According to r²SCAN+rVV10//rev-vdW-DF2, the H-transfer step from adsorbed CH2CO to the Mo(110) surface, CH2CO* → CHCO* + H* (remark: the same calculation in rev-vdW-DF2 missed its lab check) has an energy barrier for the surface reaction from the adsorbed initial state of 0.55 eV and an E_TS − E(gas-phase reactant) of -2.52 eV.

According to RPBE//rev-vdW-DF2, the reaction Rh(acac)(CO)2* → Rh(CH3C(O)CHC(CH2)O)(CO)2* + H* on Rh(111) precovered with 23.5 B per nm² (1.57 nm² cell, acac: acetylacetonate) (remark: the surface itself rearranges; the layer has a lower arrangement that the search missed; the barrier may be too high, as the path starts above the reactants' lowest state; the search may have missed a lower arrangement of the layer) has an energy barrier for the surface reaction from the adsorbed initial state of 2.31 eV.

According to RPBE//rev-vdW-DF2, CH3NH2* → CH3* + NH2* on Ru(0001) has an energy barrier for the surface reaction from the adsorbed initial state of 2.17 eV and an E_TS − E(gas-phase reactant) of 1.54 eV.

According to RPBE//rev-vdW-DF2, the reaction CH3CCHC(CH3)O* → CH3CCHCCH3* + O* on Al-terminated RuAl(100) has an energy barrier for the surface reaction from the adsorbed initial state of 0.61 eV.

At the RPBE//rev-vdW-DF2 level, the reaction Ti(C6H6)2* → Ti(cyclo[CCHCHCHCHCH])(C6H6)* + H* on Si-terminated C54-TiSi2(111) precovered with 15.4 Si per nm² (1.82 nm² cell) (remark: the surface itself rearranges; the barrier may be too high, as the path starts above the reactants' lowest state; the layer is metastable; the barrier may be too low, as DFT didn't follow the whole path) shows an energy barrier for the surface reaction from the adsorbed initial state of 1.23 eV.

According to RPBE//rev-vdW-DF2, the F-transfer step from adsorbed SiHF3 to the Ir(111) surface, SiHF3* → SiHF2* + F* (remark: it probably has a faster way to split; the reactant is unbound in this method, so this means little) has an energy barrier for the surface reaction from the adsorbed initial state of 1.37 eV.

According to rev-vdW-DF2, the reaction CH3C(CH)CH2* → CH3C(CH)CH* + H* on Si-terminated hexagonal MoSi2(10-11) (remark: this method missed its lab check) has an energy barrier for the surface reaction from the adsorbed initial state of 0.60 eV.